The band of the symmetric C-H stretch of CH2 bonded to C and Zn (one mode per cell) at the reacting site after the step O-SiMe3* + ZnEt2 → O-ZnEt* + SiMe3Et (earlier: SiMe3(NMe2) binds at O-H and loses NMe2 as HNMe2) on Q³ α-cristobalite SiO2(101) surface (4.9 SiOH nm⁻²) (simulation cell of 1.6 nm²) was studied in DFT-PBEsol (remark: not checked against measurements; the product may have lower forms; rough, from few k-points), where its in-plane IR intensity per cell (x + y) equals 17 km/mol.